Computed values

r2SCAN molecular dynamics predicts that one impact of a neutral 35 eV Ar atom on (2×1)-reconstructed silicon (100) surface with one fluorine atom bonded to each dimer atom (incident along the normal, aimed at a point 0.1 Å from the highest atom, which is F, on a line that passes 0.11 Å from F 1.5 Å above the top and 0.60 Å from Si at the top, slab at 0 K, depths below the host's highest atom, negative above it) (remark: one trajectory, not a mean) has a gain in potential energy (at 479.4 fs) of 15.83 eV and a gain in potential energy (at 521.4 fs) of 14.74 eV.

HSE06 predicts that the Ta_Ge defect in Ge-I (charge +1, Ta relaxed off the site, like an interstitial beside a vacancy) (remark: from a small supercell, whose images affect the defect strongly) has a distance from Ta to Ge (the 10th nearest Ge among the neighbors of Ta and of its starting site) of 4.44 Å and a stretching force constant between Ta and Ge (the 10th nearest Ge among the neighbors of Ta and of its starting site) of 0.2 eV/Å².

PBEsol predicts that polar Pca2₁ ZrO2 with anion-site N at 3.12% and charge-compensating O vacancies at 1.56% of the O sites ((001) film at -2% biaxial strain, Zr32O61N2 cell, uniform polarization reversal through the tetragonal structure) (remark: the same calculation in r2SCAN+rVV10 missed its lab check; real films switch at far lower fields) has an intrinsic coercive field from the path's steepest slope (forward) of 8.5 MV/cm and an intrinsic coercive field from the path's steepest slope (backward) of 6.7 MV/cm.

r2SCAN predicts that Ir Σ5 (001) twist GB (fcc) with Ag (substituting on the most open Ir site, one solute atom per 0.74 nm²) (remark: this method missed its lab check) has a segregation energy from a substitutional site in bulk Ir (negative if bound) of -0.88 eV.

HSE06 gives a substitutional Tc impurity at the Zn site in wurtzite zinc oxide (charge +2, spin 1/2, about Cs symmetry, nucleus: Tc with 5 O at 1.84 to 2.15 Å, part of the defect and with the most spin) (remark: transition-metal guests' couplings missed their lab check; the ground state is unsure; the orbital term is left out, and may be large) an isotropic ⁹⁹Tc hyperfine coupling a of -339 MHz and an axial ⁹⁹Tc hyperfine coupling b (A∥ = a + 2b) of -134 MHz.

HSE06 on r2SCAN geometries predicts that an O atom (bonded to 4 Zn; 3.16 Å from the defect) at an O vacancy holding one H (charge +1; as H on metal; the missing O was bonded to 5 Zn; nearest metals Zn at 2.1 Å, Zn at 2.1 Å, Zn at 2.4 Å, Zn at 2.4 Å and Zn at 2.8 Å) in amorphous gallium-zinc oxide (1:5 Ga:Zn) (remark: such values missed their lab check; a learned potential made the glass) has a quadrupole coupling C_Q of ¹⁷O of -1.59 MHz.

HSE06 gives Ti_Hf–Zr_Hf in monoclinic HfO2 [P21/c] (charge -1, spin 1/2, about C1 symmetry, nucleus: Ti with 7 O at 2.03 to 2.32 Å, part of the defect and with the most spin) (remark: not checked against measurements) a quadrupole coupling eQVzz/h of ⁴⁷Ti of 64.2 MHz and a field-gradient asymmetry η of 0.62.

PBE0-D3(BJ) on r2SCAN+rVV10 geometries predicts that the reaction Si-O + CH3OH → Si-OCH3 + H-O of one molecule with one Si-O bond in porous OSG (SiCOH) with CH3/Si = 2/3 (Si27C18O45H54 cell) (at one 1.61 Å bond picked as typical, with the attacked Si bonded to 4 O, and the leaving O to 2 Si at an angle of 143° to the bond) (remark: not checked against measurements; the glass is a bond-switching model) has an energy of the molecule beside the bond before it reacts (relative to the free gas and the empty glass) of -0.49 eV.

LAK with a full core hole on r2SCAN geometries predicts that an O atom (neighbours Ga at 1.92 Å (which has 4 O), Ga at 1.93 Å (4 O), Zn at 2.22 Å (4 O), Zn at 2.25 Å (4 O); 1.72 Å from the defect) at an O vacancy (charge +2; the missing O was bonded to 2 Ga and 1 Zn; nearest metals Ga at 2.0 Å, Zn at 2.1 Å, Zn at 2.7 Å, Ga at 3.2 Å and Ga at 3.2 Å) in amorphous indium gallium zinc oxide with an atomic ratio of In:Ga:Zn = 2:3:1 (remark: such values missed their lab check; a learned potential made the glass; includes a lasting rearrangement of the glass) has a shift of the onset of the O K-edge absorption (relative to the same atom without the defect) of 0.37 eV and a shift of the centroid of the O K-edge absorption (relative to the same atom without the defect) of -0.20 eV.

HSE06 ΔSCF on r2SCAN geometries gives La_Al–O_i in corundum (Al2O3) (charge -2, atom: Al with 6 O at 1.86 to 1.92 Å, 3.3 Å from the defect) (remark: such values missed their lab check, which had only other elements) a core-level Al 2p binding-energy shift (relative to the perfect crystal) of -0.96 eV.

HSE06 on r2SCAN+rVV10 geometries gives layered hexagonal phase of GaN containing magnesium at 12.5% and molybdenum at 4.17% of the cation sites, constrained to stay flat (stress-free, one quasi-random Ga40Mg6Mo2N48 cell) (remark: not checked against measurements) a highest filled level relative to the wurtzite phase's (aligned at the anions) of 0.31 eV and a lowest empty level relative to the wurtzite phase's (aligned at the anions) of 0.19 eV.

r2SCAN+rVV10 gives the etch step (*O)3SiF + HF(g) + H2O(g) → (*O)2SiF2 + *OH + H2O(g) (HF breaking the Si-O back bond, with H2O as the proton's relay; biaxially strained by -4%) on α-cristobalite SiO2(101) slab terminated by 4.9 single Si–OH groups per nm² of surface (1.50 nm² cell) a change in the cell's outward dipole (after the step, with any gaseous product gone, from the surface before the step) of -0.12 e Å.

r2SCAN gives Mn substituting for Si at the coincidence interface of C54 TiSi2(001) with N-terminated wurtzite AlN(000-1) (one solute atom per 0.79 nm², matched at 4:9 surface cells, rotated by 0.1°, AlN strained by 2.5% and 1.9%, with a the shortest axis and c the longest) (remark: this method missed its lab check; an idealized interface, with no sites tried inside the AlN; the conductor would break within itself first; the fracture surfaces are metastable) a Rice-Wang change in the work of separation per solute atom (negative if embrittling) (solute on the TiSi2 fracture surface) of 0.20 eV and a change in the work of separation per area (solute on the TiSi2 fracture surface) of 0.04 J/m².

BEEF-vdW on rev-vdW-DF2 geometries predicts that an ordered monolayer of the thiol C12H26S (R-SH → RS* + ½ H2, R = dodecyl) on clean θ-TaN(0001) (Ta-terminated) (5.38 molecules per nm², 2 per cell) (remark: this kind of calculation missed its lab check; such changes were mostly too negative) has a change in work function on coating of -2.44 eV.

ωB97M-V//ωB97X-D3(BJ) predicts that the gas-phase protolysis Ti(CH3)2Cp2 + HCOOH → Ti(HCOO)(CH3)2Cp + CpH has a Eckart tunneling factor at the highest transition state (100 °C) of 4.8, a Eckart tunneling factor at the highest transition state (200 °C) of 2.4, a Eckart tunneling factor at the highest transition state (300 °C) of 1.8 and a Eckart tunneling factor at the highest transition state (400 °C) of 1.5.

DD-RSH-CAM + a hydrogenic model with r2SCAN's band mass predicts that the K_i defect in trigonal Te [P3121] (remark: an unsure finite-size correction; a lower state may be missing; spin-orbit coupling matters here, and is left out; this method missed its lab check) has a transition level above valence band (+1/0) of 0.41 eV and a transition level below conduction band (+1/0) of 0.00 eV.

HSE06 gives Ca_Zr–Cl_O in m-ZrO2 (charge 0, spin 1/2, on the O site with 3 Zr at a mean 2.09 Å, about C1 symmetry, nucleus: Zr with 7 O at 2.06 to 2.24 Å, 2.22 Å from the atom with the most spin) (remark: this charge is never the stable one; the isotropic part is numerically unsure by about 3 MHz; the isotropic part lacks core polarization) an isotropic ⁹¹Zr hyperfine coupling a of 8.70 MHz.

HISS gives interstitial O near the interface of SiO2 on the polar faces of Al0.25Ga0.75N (0.3 Å into the amorphous SiO2 from interface 2, the N face, (000-1), of Al0.25Ga0.75N against SiO2, bonded to 1 Ga + 1 O + 1 Si at charge +2, bonded to 1 Ga + 1 Si at charge -2, Fermi level at the VBM of Al0.25Ga0.75N, against O2 molecules) (remark: one site in one model; not converged with the cell's size; an unsure charge correction; its depth differs with its charge; not checked against measurements) a formation energy (charge -2) of 5.28 eV.

PBEsol gives Be/Hf co-substituted wurtzite AlN with cation-site fractions of 12.5% Be and 12.5% Hf (stress-free, one quasi-random Al36Be6Hf6N48 cell, uniform polarization reversal through the layered hexagonal structure) (remark: not checked against measurements) a switching barrier of 136.3 meV per formula unit, an energy of the reversed state relative to the start, with the dopants left in place of -2.7 meV per formula unit and a spontaneous polarization (half the charge switched along c) of 120.7 μC/cm².

PBEsol ΔSCF on r2SCAN+rVV10 geometries predicts that a C atom (in a molecule with no bond to the surface; bonded to 3 H and C; one of 9 alike) of intact adsorbed Ta(NtBu)(NEt2)3 on β-Si3N4(0001) slab terminated by 6.0 NH2 and 6.0 NH per square nanometer of surface (coverage 0.67 per nm²) (remark: not checked against measurements) has a core-level C 1s binding-energy shift (relative to C bonded to 3 H and C in gaseous Ta(NtBu)(NEt2)3, a mean over 9 such atoms) of -0.85 eV.

PBEsol predicts that polar orthorhombic (space group No. 29) HfO2 with Ca on 3.12% of cation sites, compensating V_O on 1.56% and uncompensated V_O on 3.12% of O sites (stress-free, one quasi-random Hf31CaO61 cell, uniform polarization reversal with the polar and spacer layers swapping roles) (remark: not checked against measurements) has a switching barrier of 66.4 meV per formula unit, an energy of the reversed state relative to the start, with the dopants left in place of 30.0 meV per formula unit and a spontaneous polarization (half the charge switched along c) of 51.3 μC/cm².

ωB97M-V//ωB97X-D3(BJ) predicts that the formation of PtCl(CO)2 and GeH3Cl from PtCl2(CO)2 and GeH3 via gas-phase abstraction has a Eckart tunneling factor at the highest transition state (100 °C) of 1, a Eckart tunneling factor at the highest transition state (200 °C) of 1, a Eckart tunneling factor at the highest transition state (300 °C) of 1 and a Eckart tunneling factor at the highest transition state (400 °C) of 1.

PBEsol on rescaled r2SCAN geometries gives a freestanding 1.25 nm thick membrane with (110) surface orientation, made of OsSi [Pm-3m] (6 atomic layers) (remark: this method missed its lab check on elements' work functions) a work function of 5.12 eV.

rev-vdW-DF2 gives an ordered monolayer of the carboxylic acid C3H6O2 (R-COOH → RCOO* + H*, R = ethyl, H* on a surface anion) on uncoated rutile-phase TiO2(110) (5.23 molecules per nm², 2 per cell) (remark: this kind of calculation missed its lab check; sensitive to the slab's thickness; such changes were mostly too negative; not every molecule is bonded to the surface; protons moved, so the layer isn't quite the equation's product) a change in work function on coating (the step in the vacuum level, with no band bending) of -2.18 eV.

r2SCAN gives a Ga atom (bonded to 4 O; 3.62 Å from the defect) at interstitial H (charge -1; as a hydroxyl; nearest metals Ga at 2.3 Å, Ga at 2.8 Å, Ga at 2.8 Å, Ga at 2.8 Å and Ga at 3.2 Å) in amorphous indium-gallium oxide (1:5 In:Ga) (remark: such values missed their lab check; a learned potential made the glass; the structure isn't a minimum in HSE06; metals trap two of the electrons, and in HSE06 such forms are almost never as stable as charge +1; the sign means little, as η is near 1) a quadrupole coupling C_Q of ⁷¹Ga of 26.0 MHz and a field-gradient asymmetry η of 0.94.

binary-encounter-Bethe (BEB) theory on G0W0 levels//ωB97X-D3(BJ) predicts that gaseous LaH3 (name: lanthanum trihydride) (remark: not checked against measurements) has a total electron-impact ionization cross section at 70 eV of 8.47 Å², a total electron-impact ionization cross section at 100 eV of 7.71 Å², a total electron-impact ionization cross section at 200 eV of 5.59 Å², a total electron-impact ionization cross section at 500 eV of 3.08 Å² and a total electron-impact ionization cross section at 1000 eV of 1.82 Å².

ωB97M-V/SMD//B3LYP-D4 gives the aqueous cleavage of the Si-Si bond of Si(SiH3)2F-SiH3 (a cluster model of silicon) by water (helped by NH3) (3 further explicit waters, etchant at 1 mol/L, associative path) (remark: this method missed its lab check; the change with temperature is unreliable) a Gibbs energy barrier at 80 °C (largest rise from the reactants or any minimum reached first) of 56.7 kJ/mol and a log10 of the Eyring rate per bond in s⁻¹ (80 °C, 1 mol/L of etchant) of 4.5.

r2SCAN+rVV10 predicts that a shorted capacitor of polar (Pca21) HfO2 (111) between V(111) electrodes (6 cation planes thick, bcc V strained to fit the film, abrupt single-domain model, polarization counted from cubic fluorite) (remark: not checked against measurements) has a mean out-of-plane polar cation-anion offset in the bulk of 0.17 Å.

RPBE//r2SCAN+rVV10 gives the ligand transfer F* + Ga(NMe2)3 → NMe2* + GaF(NMe2)2, which hands NMe2 to a top Al atom (originally bonded to 6 F) on sixfold-coordinated site on the α-AlF3 (01-12) surface (1.92 nm² cell) (remark: not checked against measurements) an adsorption energy before reaction (negative if bound) of -0.48 eV, a reaction energy (from the separated reactants to the separated products) of 0.98 eV, a reaction energy (from the separated reactants to the adsorbed products, before desorption) of 0.26 eV, a desorption energy of the gaseous product of 0.72 eV and a reaction energy (from the separated reactants to the separated products, in the surface's lowest form found) of 0.81 eV.

PBEsol + non-self-consistent spin-orbit coupling on rescaled r2SCAN geometries predicts that a freestanding 0.37 nm thick membrane with (10-10) surface orientation, made of NbSi2 [P6222] (5 atomic layers, both faces Si-terminated and cut 0.66 Å above the next Si layer, 300 K, current along [0001]) (remark: not checked against measurements) has a ballistic conductance per width (Fermi level shifted by +0.2 eV) of 2.54 G₀/nm.

RPBE ΔSCF on r2SCAN+rVV10 geometries gives a C atom (in CH3Ga; bonded to 3 H and Ga) of reacted GaMe3 (split into CH3Ga (on Ta) and 2 × CH3 (on Ta)) on pristine Ta(110) (coverage 0.81 per nm²) (remark: its lab check passed, but had no case like this; other products may be lower; a charge-transfer final state, so the main line may lie higher) a core-level C 1s binding energy (from the Fermi level, calibrated to one measured line) of 283.79 eV.

r2SCAN+rVV10 predicts that CO adsorbed on the unterminated zinc blende ZnS(110) surface (coverage 0.82 per nm², intact) has a deformation energy of the surface of 0.13 eV, a deformation energy of the adsorbate of 0.00 eV, an interaction energy of the deformed adsorbate and surface of -0.63 eV, a nonlocal dispersion term of the adsorption energy of -0.11 eV, a zero-point energy change on adsorption of 0.05 eV and a highest harmonic wavenumber of the adsorbate of 2221 cm-1.